| crystal | space group | case | method | remark | result |
|---|---|---|---|---|---|
| rhombohedral Co₃Ni | R-3m, No. 166 | (0001) biaxial strain, ε∥ = +3%, ε⊥ = 0 | LDA | - | density of states within about 0.2 eV of the Fermi energy 1.243 states/eV per atom; mean magnitude of the group velocity on the Fermi surface 2.733 10⁵ m/s; spin polarization P close to the Fermi level -73.19 %; maximum spin magnetic moment on a single atom 1.617 μ_B |
| orthorhombic WAs | Cmcm, No. 63 | under biaxial strain of -3% in the (001) plane | r2SCAN | - | a-axis length 3.167 angstrom; b-axis lattice constant 8.743 angstrom; unit-cell parameter c 13.43 angstrom; ρ 13.87 g/cc; mean nearest-neighbour (NN) spacing 2.510 angstrom; shortest center-to-vertex distance in the As coordination polyhedron 2.452 angstrom |
| tetragonal Ca₂Pt₄AgSb₃ | P-4m2, No. 115 | - | PET-OMat-S (machine-learned potential) | - | E_form -0.6 eV per atom |
| tetragonal Ba₂Au₃Pb₄As | P-4m2, No. 115 | - | r2SCAN+SOC | - | computed energy gap 0.0 eV |
| triclinic C₁₅H₁₀O₂ | P-1, No. 2 | at 4.5 gigapascals | rVV10 | - | conduction-band effective mass 1.32 m_0 |
| orthorhombic MgSc₃O | Cmmm, No. 65 | - | r2SCAN | - | density of states within about 0.2 eV of the Fermi energy 0.570 states/eV per atom; energy relative to the Pm-3m phase 18.63 meV/atom |
| trigonal InGeP | P3m1, No. 156 | - | HSE06 | - | volume 25 Å^3/atom |
| Zr4MoN5 | R-3m | - | PBEsol+DMFT | - | largest persistent d-electron local moment in the paramagnet 0.361 μ_B; largest instantaneous d-shell magnetic moment 1.715 μ_B; quasi-particle mass in units of the bare band mass 1.144 |
| tetragonal TiRh₄Al₅ | P4/mmm, No. 123 | under biaxial strain of -2.25% in the (001) plane | PBEsol | - | volume 13 Å^3/atom |
| Ti4SnSiC2 | P-6m2 | - | PET-OMat-S (machine-learned potential) | - | E_form -0.8 eV per atom |
| cubic W₃Sn | Pm-3n, No. 223 | - | PBEsol | - | Voigt-Reuss-Hill Poisson ratio ν_VRH 0.305; longitudinal sound speed in the polycrystalline material 4.970 km s⁻¹; transverse sound velocity vt of the polycrystalline aggregate 2.632 km s⁻¹; Debye temperature derived from elastic moduli 344.2 K |
| orthorhombic SrMnIrAs₂ | F222, No. 22 | - | optPBE-vdW | - | magnetization M 0.0 μ_B/atom |
| hexagonal Rb₂AgCuTe₂ | P-6m2, No. 187 | - | mBEEF | - | conduction-band effective mass 0.10 m_0 |
| monoclinic LiFeBr₂I₂ | C2, No. 5 | - | r2SCAN | - | maximum spin magnetic moment on a single atom 3.801 μ_B |
| cubic HgIn₂O₄ | Fd-3m, No. 227 | - | r2SCAN | - | Voigt-Reuss-Hill Poisson ratio ν_VRH 0.368; longitudinal sound speed in the polycrystalline material 4.900 km s⁻¹; transverse sound velocity vt of the polycrystalline aggregate 2.236 km s⁻¹; Debye temperature derived from elastic moduli 308.6 K |
| Sr3MnN3 | P63/m | spins ferromagnetic | mBEEF | - | magnetization M 0.2 μ_B/atom |
| rhombohedral Ca₃In₄O₉ | R32, No. 155 | - | SevenNet-l3i5 (machine-learned potential) | - | lowest Γ-point phonon frequency excluding acoustic modes (imaginary reported as negative) -96.21 cm-1 |
| monoclinic Si₂H₄O₂SSe | Pc, No. 7 | at 3 gigapascals | HSE06+D3 | - | longest Si–neighbour distance in the first coordination sphere 1.470 angstrom; relative volume variation -14.48 % |
| monoclinic In₂Ga₄SeS₅ | Cm, No. 8 | [010], [100] shear strain component = +3.6% | rev-vdW-DF2 | - | hole effective mass (harmonic mean over directions) 0.287 m_0; strain energy Es 1.526 meV/atom; shear stress τ 0.561 GPa |
| rhombohedral La₅Y₃Sb₈ | R-3m, No. 166 | (0001) biaxial strain, ε∥ = +2.25%, ε⊥ = 0 | r2SCAN | - | mean nearest-neighbour (NN) spacing 3.237 angstrom; shortest center-to-vertex distance in the La coordination polyhedron 3.264 angstrom; longest La–neighbour distance in the first coordination sphere 3.321 angstrom |
| monoclinic Ta₂WSnS₈ | Cm, No. 8 | - | rev-vdW-DF2 | doubtful: this method may have relaxed the cell to another structure than the given one | density of states within about 0.4 eV of the Fermi energy 0.363 states/eV per atom |
| tetragonal ordered Ba₀.₇₅Ca₀.₂₅S | P4/mmm, No. 123 | - | PBEsol | - | bulk modulus B 48 GPa |
| tetragonal Zr₄Pd₄In₂BiSb | I-4, No. 82 | under biaxial strain of +0.5% in the (001) plane | r2SCAN | - | volume 22 Å^3/atom |
| cubic WCo₃ | Pm-3n, No. 223 | moments aligned ferromagnetically | HSE06 | - | density of states within about 0.2 eV of the Fermi energy 0.339 states/eV per atom; spin polarization P close to the Fermi level -79.99 %; maximum spin magnetic moment on a single atom 1.236 μ_B |